First-principles data

PBEsol+D3 gives RbZnP (space group No. 194) a calculated band gap of 0.67 eV.